First-principles data

r²SCAN run on (010)-oriented Ti3B4 surface [Immm], 8.1 Å thick film finished: ⟨d_NN⟩ = 1.989 Å, film thickness (nucleus to nucleus) = 6.518 Å, minimum nearest-neighbour distance = 1.747 Å
r²SCAN run on (110)-oriented Mg4TiPt5 surface [P4/mmm], 6.2 Å thick film finished: ⟨d_NN⟩ = 2.665 Å, film thickness (nucleus to nucleus) = 4.618 Å, minimum nearest-neighbour distance = 2.557 Å